At the r2SCAN level, tetragonal intermetallic Rh5PtAu2Zn4 [No. 139] shows a V/N of 14.2 A^3/atom.